With r²SCAN+rVV10, we obtain for a surface O atom (bonded to Ga, and to W of the adsorbate; 0.2 Å below the adsorbate-free surface's top heavy atom) beside intact adsorbed WF6 on bare amorphous InGaZnO4 (coverage 0.86 per nm²) (remark: one small patch, and a learned potential made the glass; partly dissociated, with a bond stretched by over 18%; a bond of the surface opens) a bond length d(O-Ga) of 1.86 Å and a length of the O-W bond to the adsorbed species of 1.79 Å.